DFT results

| crystal | symmetry | system | method | remark | result |
|---|---|---|---|---|---|
| β-Si3N4 | P63/m | interstitial N, charge -2, spin 1/2, about C1 symmetry, nucleus: N with 3 Si at 1.76 to 1.83 Å, part of the defect and with the most spin | r2SCAN on HSE06 geometries | this charge is never the stable one | e²Qq/h (¹⁴N) 2.87 MHz; Voronoi spin population of the atom 0.512 electrons |
| an adlayer of CHC on Al-terminated RuAl(100) | - | 1.07 nm² cell | rev-vdW-DF2 | - | work function at a coverage of 0.9 per nm² 3.63 eV; mean atoms-in-molecules (Bader) net charge per adsorbate at 0.9 per square nanometre -2.07 e; work function at a coverage of 1.9 per nm² 3.84 eV; mean atoms-in-molecules (Bader) net charge per adsorbate at 1.9 per square nanometre -2.08 e; work function at a coverage of 3.7 per nm² 4.00 eV; mean atoms-in-molecules (Bader) net charge per adsorbate at 3.7 per square nanometre -1.96 e |
| aqueous Si-N scission with H$_3$PO$_4$ as the etching species (Si(NH$_2$)$_3$-N(CH$_3$)SiH$_3$ cluster for SiCN) | - | 3 further explicit waters, etchant at 1 mol/L, associative path | PBE0-D3(BJ)/SMD//B3LYP-D4 | this method missed its lab check | Gibbs free energy of the reactant complex relative to the separated reactants at 25 °C -24.7 kJ/mol; G$_{rel}$ of the Si–O bond-forming, H-transfer transition state TS1 (25 °C, zero at separated reactants) 4.4 kJ/mol; Gibbs free energy of the first intermediate (adduct) relative to the separated reactants at 25 °C -74.4 kJ/mol; TS2 free energy vs. free reactants (2 H transfers, 25 °C) -32.0 kJ/mol; ΔG(separated reactants → adduct Int2) at 25 °C -41.5 kJ/mol; relative free energy of TS3 (2 H transfers, 25 °C, isolated reactants = 0) -39.0 kJ/mol |
| H atom transfer from adsorbed SiHF$_2$ to the Si-terminated TaSi$_2$(10$\bar{1}$2) surface, leaving SiF$_2$* | - | - | optB88-vdW//rev-vdW-DF2 | the same calculation in rev-vdW-DF2 missed its lab check | intrinsic activation energy of the surface step, from the adsorbed reactant 0.33 eV |
| Sn-doped stepped Ru(10$\bar{1}$5) (one dopant atom on the Ru site 2.3 Å below the surface) | - | - | r2SCAN+rVV10 on rescaled rev-vdW-DF2 geometries | the same calculation in rev-vdW-DF2 missed its lab check on pure metals | substitution energy referenced to solid α-Sn and solid Ru 0.45 eV; energy of segregation from the corresponding site 3.9 Å deep to this site (negative if favorable) -0.12 eV |
| Br-adsorbed Au(100) (θ = 11.9 Br/nm², initially adsorbate-free surface) | - | reaction HBr(g) → Br(surface) + 1/2 H2(g), 1.34 nm² cell | RPBE//r2SCAN+rVV10 | r2SCAN+rVV10 missed its lab check; a rebuilt layer, which a real surface needn't reach | integral reaction energy at this coverage, averaged from zero coverage 0.10 eV |
| CH$_3$CH(ads) → CH$_3$C(ads) + H(ads) on CoSi(100) with mixed Co/Si termination | - | - | r2SCAN+rVV10//rev-vdW-DF2 | not checked against measurements; the slab's lower magnetic state isn't used | reaction energy with each species adsorbed separately 0.31 eV |
| aqueous-phase attack of the HF$_2$⁻ ion that cleaves the Si–N bond of SiF$_3$-N(SiH$_3$)$_2$ (a cluster representing silicon nitride) | - | 3 further explicit waters, etchant at 1 mol/L, associative path | r2SCAN-D4/SMD//B3LYP-D4 | this method missed its lab check | Gibbs free energy of the reactant complex relative to the separated reactants at 25 °C 25.4 kJ/mol; Gibbs free energy of the first intermediate (adduct) relative to the separated reactants at 25 °C -24.1 kJ/mol; free energy of the second transition state (Si–F bond formation and hydrogen transfer) with respect to the isolated reactants at 25 °C -2.1 kJ/mol; ΔG(separated reactants → adduct Int2) at 25 °C -19.4 kJ/mol; relative free energy of TS3 (2 H transfers, 25 °C, isolated reactants = 0) -17.9 kJ/mol; Gibbs energy ΔG at 25 °C of the third intermediate (an adduct) referenced to infinitely separated reactants -68.0 kJ/mol |
| wurtzite AlN | - | substitutional calcium impurity at the aluminum site (Ca$_{Al}$), charge -1, no free-carrier scattering, averaged over directions | PBEsol (partly with r2SCAN force constants) + T-matrix and Boltzmann transport | the same calculation in r2SCAN missed its lab check on dopants that give free carriers; the defect's scattering is probably a little low | lattice thermal conductivity κ$_L$ (300 K, 1e17 defects/cm³) 312 W/(m K); κ$_{lat}$(300 K) at a defect concentration of 1×10¹⁸ cm⁻³ 305 W/(m K); phonon thermal conductivity at 300 K and a defect density of 1 × 10¹⁹ cm⁻³ 260 W/(m K); lattice thermal conductivity at 300 K for a defect concentration of 1 × 10²⁰ cm⁻³ 149 W/(m K); 300 K lattice thermal conductivity at a defect density of 1E21 cm-3 53.9 W/(m K) |
| bare GaN(10$\bar{1}$0) slab with one Al replacing the nearest like top-layer atom that is not bonded to the active site | - | reaction NH3(g) → NH2* + H* (dissociative adsorption; NH2 goes to the Ga atom and H to the N atom) at two bonded surface atoms (bare Ga and bare N), 1.32 nm² cell | transition-state theory on rev-vdW-DF2//r2SCAN+rVV10 | r2SCAN+rVV10 missed its lab check on barriers; a higher saddle may lie on the way; the adsorbed state is at another site | log₁₀ of the first-order rate constant for reaction from the adsorbed state, in s⁻¹, at 700 °C 7.6; log₁₀ of the first-order rate constant for reaction from the adsorbed state, in s⁻¹, at 900 °C 8.6; log₁₀ of the first-order rate constant for reaction from the adsorbed state, in s⁻¹, at 1100 °C 9.3 |
| the aqueous equilibrium [B(OH)4]⁻ + HF ⇌ [BF(OH)3]⁻ + H2O | - | - | PBE0-D3(BJ)/SMD//B3LYP-D4 with no outer waters | not checked against measurements, and ωB97M-V/SMD's mean absolute error on binding constants is 8.1 log units | decadic logarithm of K$_{eq}$ at 25 °C 10.1 |
| amorphous phase of In-Ga-Zn-O with 5:1:3 cation stoichiometry | - | O atom (bonded to 2 In and 1 Ga at 1.83 to 2.24 Å), defect-free, quenched sample 3 | LAK on r2SCAN geometries | such values missed their lab check; a learned potential made the glass | ¹⁷O C_Q 3.32 MHz |
| amorphous phase of In-Ga-Zn-O with 1:4:1 cation stoichiometry | - | nearest metal to an H on metal at interstitial H (charge -1) | LAK on r2SCAN geometries | such values missed their lab check; a learned potential made the glass; some sites include a lasting rearrangement of the glass; most sites probably have a lower form | mean absolute ⁷¹Ga NQCC (C_Q) across 6 sites where that atom is Ga 19.4 MHz; minimum absolute ⁷¹Ga quadrupolar coupling constant C_Q among 6 sites where that atom is Ga 10.5 MHz; largest magnitude of the ⁷¹Ga quadrupole coupling constant C_Q over 6 sites where the metal is Ga 23.8 MHz; 1σ scatter in the magnitude of C_Q(⁷¹Ga) over 6 sites occupied by Ga 5.2 MHz |
| a-InGaO (In:Ga = 3:1) | - | In atom (bonded to 6 O; 2.78 Å from the defect) at an O vacancy holding one H (charge +1; as H on metal; the missing O was bonded to 3 In and 1 Ga; nearest metals Ga at 1.8 Å, In at 2.3 Å, In at 2.4 Å, In at 2.8 Å and In at 3.7 Å) | r2SCAN | not checked against measurements; a learned potential made the glass; without the cell's charged background, about 0.2 eV higher per unit of positive charge; with the core hole its sign may differ | initial-state In 1s binding energy relative to the average for indium in the defect-free film 0.47 eV; change in the atom's initial-state In 1s binding energy on introducing the defect 0.13 eV |
| HfO$_2$ with an interfacial layer of SiO$_2$ on Si$_{0.75}$Ge$_{0.25}$(001) strained to match silicon | - | O atom (bonded to 3 Hf at 1.95 to 2.23 Å; 0.1 Å into the amorphous SiO2 from the SiO2/HfO2 interface nearest the channel's lower face) in a stack | PBEsol ΔSCF on HSE06 geometries | atoms' shifts narrowly missed their lab check; one small model of the interface; the alloy is an ordered stand-in; a final state kept from drawing electrons into an empty level | O 1s binding energy shift with respect to the average peak position within the amorphous SiO$_2$ on the upper surface of the channel -1.02 eV; ΔE$_{init}$(O 1s) relative to the mean binding energy inside the a-SiO$_2$ on the channel's upper face 0.03 eV; final-state contribution to the O 1s core-level shift relative to the mean line inside the amorphous SiO$_2$ on the upper face of the channel -1.05 eV |
| Ta$_2$N | No. 164 | - | LAK | not checked against measurements | Sharvin conductance per unit area through the (0001) plane 0.932 ×10¹⁵ S/m²; Sharvin conductance per unit area through the (10$\bar{1}$0) plane 0.704 ×10¹⁵ S/m²; Sharvin conductance per unit area through the (11$\bar{2}$0) plane 0.706 ×10¹⁵ S/m²; Sharvin conductance per unit area through the (10$\bar{1}$1) plane 0.761 ×10¹⁵ S/m²; average Sharvin conductance per unit area over all plane orientations 0.778 ×10¹⁵ S/m² |